Computed values

Calculations on orthorhombic CdMg3SeTe2S (space group Pmm2) with LDA yield a bulk modulus of 47 GPa. With PBE, we obtain for orthorhombic ordered TaAs0.5P0.5 (space group Imm2) a bulk modulus of 189 GPa. Calculations on hexagonal Mo3InTe3 (space group P63/m) with PBEsol yield a bulk modulus of 43 GPa. Calculations on Zn6SSe5 (space group Cm) with PET-OMAD-S (machine-learned potential) yield a bulk modulus of 64 GPa. With MACE-MPA-0 (machine-learned potential), we obtain for In2Al3As2P3 (space group Cm) a bulk modulus of 78 GPa. Calculations on cubic ordered AlAs0.75P0.25 (space group P-43m) with PBEsol yield a bulk modulus of 76 GPa. Calculations on face-centered cubic Sc with r2SCAN yield a bulk modulus of 53 GPa. In experiments on Sc (P63/mmc), the bulk modulus is 56.7 GPa (298 K). With MACE-MPA-0 (machine-learned potential), we obtain for Mg9ZnCd2O12 (space group C2/m) a bulk modulus of 146 GPa. Calculations on orthorhombic Y3Sb2P (space group Immm) with MACE-MPA-0 (machine-learned potential) yield a bulk modulus of 67 GPa. With PET-OMat-S (machine-learned potential), we obtain for orthorhombic In5GaAl2P6Sb2 (space group Fmm2) a bulk modulus of 58 GPa. With SevenNet-0 (machine-learned potential), we obtain for monoclinic Ga3Al2AsSb4 (space group Cm) a bulk modulus of 46 GPa. With SevenNet-l3i5 (machine-learned potential), we obtain for Pb5SSe4 (space group Immm) a bulk modulus of 47 GPa.